Simulation summary

With PET-MAD-S 1.6 (machine-learned potential), we obtain for Cd1 N2 Na1 Y1 [P-4m2, no. 115] a lowest zone-center optical phonon frequency (negative if imaginary) of -25.82 cm^-1.
Calculations on Ge4 N4 O1 S1 [Cm, no. 8] with SevenNet-0+D3(BJ) (machine-learned potential) yield a lowest zone-center optical phonon frequency (negative if imaginary) of 96.21 cm^-1.
With PBE+D3(BJ), we obtain for Mo1 S1 Se1 [P-6m2, no. 187] (+4.5% shear strain between [11-20] and [1-100]) a lowest zone-center optical phonon frequency (negative if imaginary) of 31.94 cm^-1.
Calculations on Mg1 Sc2 Tl1 [Fm-3m, no. 225] with PBE yield a lowest zone-center optical phonon frequency (negative if imaginary) of 124.1 cm^-1.
With bond-order (force field), we obtain for Cd2 Se1 Te1 [R3m, no. 160] (-1.2% biaxial strain in the (0001) plane) a lowest zone-center optical phonon frequency (negative if imaginary) of 55.41 cm^-1.
Calculations on chalcopyrite CdSiAs2 [I-42d] with PET-OMat-S (machine-learned potential) yield a lowest zone-center optical phonon frequency (negative if imaginary) of 46.76 cm^-1.
With LDA, we obtain for Cd3S2Te [P3m1] (-3% biaxial strain in the (0001) plane) a lowest zone-center optical phonon frequency (negative if imaginary) of 25.91 cm^-1.
Calculations on InGaAl3Sb5 [Imm2] with PET-MAD-S 1.6 (machine-learned potential) yield a lowest zone-center optical phonon frequency (negative if imaginary) of 40.42 cm^-1.
Calculations on Cr3Pt [P63/mmc] with SevenNet-l3i5 (machine-learned potential) yield a lowest zone-center optical phonon frequency (negative if imaginary) of -38.25 cm^-1.
Calculations on Ag3 Mn2 Ni3 [P-4m2, no. 115] with MACE-MPA-0 (machine-learned potential) yield a lowest zone-center optical phonon frequency (negative if imaginary) of 89.25 cm^-1.
Calculations on Br1 F1 Na1 [I4/mmm, no. 139] with SevenNet-l3i5 (machine-learned potential) yield a lowest zone-center optical phonon frequency (negative if imaginary) of 53.79 cm^-1.
Calculations on KLaHf2O6 [I-42m] (+3% uniaxial strain along [001]) with MACE-MPA-0+D3(BJ) (machine-learned potential) yield a lowest zone-center optical phonon frequency (negative if imaginary) of -75.99 cm^-1.
Calculations on S1 Te3 Zn4 [Cm, no. 8] with PET-OMat-S+D3(BJ) (machine-learned potential) yield a lowest zone-center optical phonon frequency (negative if imaginary) of 32.15 cm^-1.
Calculations on In2PAs [P-4m2] (+1.5% uniaxial strain along [001]) with PET-OMAD-S (machine-learned potential) yield a lowest zone-center optical phonon frequency (negative if imaginary) of 59.44 cm^-1.
Calculations on Mo1 N2 Nb1 [R-3m, no. 166] with PBE yield a lowest zone-center optical phonon frequency (negative if imaginary) of 102.7 cm^-1.
Calculations on Sb2Te3 [R-3m] with PBE+D3(BJ) yield a lowest zone-center optical phonon frequency (negative if imaginary) of 51.98 cm^-1.
Calculations on InGa7S8 [P3m1] with SevenNet-0+D3(BJ) (machine-learned potential) yield a lowest zone-center optical phonon frequency (negative if imaginary) of 14.14 cm^-1.
With PET-MAD-S 1.6 (machine-learned potential), we obtain for a two-dimensional (2D) nanosheet of Sn1 Te2 Zn1 a lowest zone-center optical phonon frequency (negative if imaginary) of 26.63 cm^-1.
With LDA, we obtain for rutile SnO2 [P42/mnm] (+1.5% biaxial strain in the (110) plane, other dimensions held) a lowest zone-center optical phonon frequency (negative if imaginary) of 72.35 cm^-1.
Calculations on Co3 Cu2 [Immm, no. 71] with MACE-MPA-0 (machine-learned potential) yield a lowest zone-center optical phonon frequency (negative if imaginary) of 100.6 cm^-1.
Calculations on a two-dimensional (2D) nanosheet of BN (boron nitride) (+1.5% biaxial strain in its plane) with PBEsol yield a lowest zone-center optical phonon frequency (negative if imaginary) of 805.0 cm^-1.
With r2SCAN, we obtain for Ta2 Ti1 [Fd-3m, no. 227] (on the lattice of HfTa2) (remark: doubtful) a lowest zone-center optical phonon frequency (negative if imaginary) of -38.87 cm^-1.
Calculations on Ge1 Si3 [Pmn21, no. 31] (-1.5% biaxial strain in the (001) plane) with PBEsol yield a lowest zone-center optical phonon frequency (negative if imaginary) of 92.68 cm^-1.
With PBE+D3(BJ), we obtain for SnF4 [I4/mmm] a lowest zone-center optical phonon frequency (negative if imaginary) of 132.0 cm^-1, an average high-frequency dielectric constant of 2.450, an isotropically averaged refractive index n(λ → ∞) of 1.565 and a double refraction (n_e − n_o) of -0.008.
With PBE+D3(BJ), we obtain for ZrS2 (zirconium disulphide) [P-3m1, no. 164] (on the lattice of TiS2) a lowest zone-center optical phonon frequency (negative if imaginary) of 173.9 cm^-1.
Calculations on B1 C1 Nb4 P2 [P-3m1, no. 164] with SevenNet-0 (machine-learned potential) yield a lowest zone-center optical phonon frequency (negative if imaginary) of 86.97 cm^-1.
Calculations on HfO2 [Pca21] (+0.8% uniaxial strain along [010]) with PBEsol yield a lowest zone-center optical phonon frequency (negative if imaginary) of 122.3 cm^-1, an average high-frequency dielectric constant of 5.076 and an isotropically averaged refractive index n(λ → ∞) of 2.253. As measured, unstrained HfO2 (phase not stated) has an electronic permittivity of 4 (from refractive index squared) and a refractive index of 2.122 (at 589 nm).
Calculations on Al2 S1 Se1 [P-6m2, no. 187] (+0.75% biaxial strain in the (0001) plane) with PBE+D3(BJ) yield a lowest zone-center optical phonon frequency (negative if imaginary) of 25.45 cm^-1 and an average high-frequency dielectric constant of 6.363.
With MEAM (force field), we obtain for Co3Pd [C2/m] a lowest zone-center optical phonon frequency (negative if imaginary) of 122.2 cm^-1.
With PBEsol, we obtain for Al3 Ga1 N4 [P-43m, no. 215] (at 12 GPa) a lowest zone-center optical phonon frequency (negative if imaginary) of 243.2 cm^-1, an average high-frequency dielectric constant of 4.799, an isotropically averaged refractive index n(λ → ∞) of 2.191 and a double refraction (n_e − n_o) of 0.000.
With PBEsol, we obtain for Ge1 O8 Si1 Sn1 Ti1 [Imm2, no. 44] a lowest zone-center optical phonon frequency (negative if imaginary) of 110.4 cm^-1.
With MACE-MPA-0 (machine-learned potential), we obtain for Cr4 Mg1 O8 [F-43m, no. 216] a lowest zone-center optical phonon frequency (negative if imaginary) of 117.2 cm^-1.